First-principles data

amorphous InGaZnO4 (a-InGaZnO4), O atom (neighbours Ga at 1.87 Å (which has 4 O), Ga at 1.92 Å (4 O), In at 2.11 Å (5 O); 2.56 Å from the defect) at an O vacancy (charge +2; the missing O was bonded to 2 In and 2 Ga; nearest metals Ga at 2.2 Å, In at 2.3 Å, Ga at 2.3 Å, In at 2.7 Å and Zn at 3.0 Å), 1 eV broadening, energies calibrated against the measured ZnO peak by r2SCAN with a full core hole (remark: not checked against measurements; a learned potential made the glass; includes a lasting rearrangement of the glass) → X-ray absorption cross-section σ at O K-edge peak 1 of 4 0.98 Mb, O K-edge XAS peak cross-section (peak 2 of 4) 0.78 Mb, O K-edge NEXAFS cross section at the 3rd of 4 maxima 0.62 Mb, photoabsorption cross-section σ at O K-edge peak 4 of 4 0.41 Mb